Calculated properties

Cs2KInBr4 (I4/mmm)
functional: r2SCAN
remark: doubtful: the cell and its end members may not have kept one structure
enthalpy of mixing ΔH_mix from the I4/mmm end members K3InBr4 and Cs3InBr4: 27.95 meV per atom